DFT results

When interstitial H near the HfSiO4/Si(001) interface (7.9 Å into the Si from interface 2, the lower (001) face of Si against HfSiO4, bonded to 2 Si at charge +1, bonded to 1 Si at charge -1, Fermi level at the VBM of Si, against H2 molecules) is calculated with r2SCAN (remark: one site in one model; not checked against measurements), the formation energy (charge +1) is 1.07 eV, the formation energy (charge 0) is 1.60 eV and the formation energy (charge -1) is 2.18 eV. When H_O (one H on an O site) in amorphous In-Ga-Sn oxide with In:Ga:Sn = 1:1:1 (site average, E_F at the conduction-band edge, referenced to ½O2 and ½H2) is calculated with HISS (remark: a learned potential made the glass; not checked against measurements; some of its traps are shallow in r2SCAN, and may ionise in a larger cell; at some sites another trap is over 1 eV lower), the formation energy (charge -1) is 4.86 eV. We ran rev-vdW-DF2 on OH adsorbed on Ir(211) precovered with 1.6 hfac per nm² (1.82 nm² cell, hfac: hexafluoroacetylacetonate) (remark: this method missed its lab check on clean surfaces) and found that its formation energy (against H2O(g) and H2(g)) is -0.65 eV. When hydrogen interstitial defect in a-In-Sb-O, In/Sb = 5/1 (mean over 5 sites with 3 In around the hydroxyl's O, Fermi level at the conduction band minimum, against ½H2) is calculated with HSE06 (remark: a learned potential made the glass; not checked against measurements), the formation energy (charge +1) is -1.22 eV. We ran r2SCAN+rVV10//rev-vdW-DF2 on SiHCl2 adsorbed on Si-terminated NbSi2(10-12) precovered with 13.7 Si per nm² (1.53 nm² cell) (remark: the same calculation in rev-vdW-DF2 missed its lab check on clean surfaces; the surface itself rearranges; the layer has a lower arrangement that the search missed) and found that its formation energy (against HCl(g), SiH4(g) and H2(g)) is -2.67 eV and its change in adsorption energy from the clean surface (positive if weaker) is -0.09 eV. When atomic N coadsorbed with 10.7 preadsorbed CO per nm² on Mo(110) (1.12 nm² of surface per periodic cell) is calculated with RPBE//rev-vdW-DF2 (remark: the same calculation in rev-vdW-DF2 missed its lab check on clean surfaces), the formation energy (against NH3(g) and H2(g)) is 0.57 eV and the change in adsorption energy from the clean surface (positive if weaker) is 1.15 eV. We ran rev-vdW-DF2 on atomic H coadsorbed with 4.9 preadsorbed I atoms per nm² on Ru(0001) (1.02 nm² of surface per periodic cell) (remark: this method missed its lab check on clean surfaces) and found that its formation energy (against H2(g)) is -0.36 eV and its change in adsorption energy from the clean surface (positive if weaker) is 0.26 eV. We ran r2SCAN+rVV10//rev-vdW-DF2 on atomic H adsorbed on Al/Ir-terminated IrAl(110) precovered with 11.7 H per nm² (1.02 nm² cell) (remark: the same calculation in rev-vdW-DF2 missed its lab check on clean surfaces) and found that its formation energy (against H2(g)) is -0.69 eV and its change in adsorption energy from the clean surface (positive if weaker) is 0.04 eV. We ran rev-vdW-DF2 on NH2NH on Rh(111) at an initial Cp coverage of 1.3 nm⁻² (1.57 nm² of surface per periodic cell) (remark: this method missed its lab check on clean surfaces) and found that its formation energy (against NH3(g) and H2(g)) is 0.67 eV. We ran RPBE//rev-vdW-DF2 on Ru(cyclo[CH2CHCHCHCHCH])(C6H6) adsorbed on Al/Ru-terminated RuAl(110) (remark: the same calculation in rev-vdW-DF2 missed its lab check; an adsorbate's ring lies on the surface, and has nearly left its metal) and found that its formation energy (against Ru(s), CH4(g) and H2(g)) is 15.53 eV. When a substitutional fluorine impurity (F_O) in amorphous In-Ga-Zn-O of composition In:Ga:Zn = 1:3:6 (O site originally coordinated by two Zn (1.92, 1.97 Å), Ga (2.03 Å) and In (2.23 Å), E_F at the CBM, referenced to ½F2 and ½O2) is calculated with HSE06 (remark: a learned potential made the glass; not checked against measurements; one site in one model; a lower form of another sort isn't counted), the formation energy (charge +1) is -0.52 eV. When one H₂O added to a-Ga-Zn-O (Ga:Zn = 5:1), either as a molecule or as 2 OH (mean of near-void sites, E_F at the CBM, against H₂O vapour) is calculated with r2SCAN (remark: a learned potential made the glass; not checked against measurements, and a related check on crystals missed; without dispersion), the formation energy (charge 0, as two hydroxyls) is -0.63 eV and the formation energy (charge 0, as a whole molecule) is -0.59 eV.